DFT results

bixbyite In2O3 (Ia-3), Mg on In's site next to interstitial F, charge -1, spin 1/2, on the In site with 6 O at a mean 2.18 Å, about C1 symmetry, nucleus: In with 6 O at 2.15 to 2.28 Å and 1 F at 2.16 Å, 2.18 Å from the atom with the most spin | r²SCAN on HSE06 geometries (remark: a lower, rearranged state exists) | indium-115 quadrupole coupling constant eQV_zz/h: -100 MHz | Voronoi atomic spin population ρ: -0.005 electrons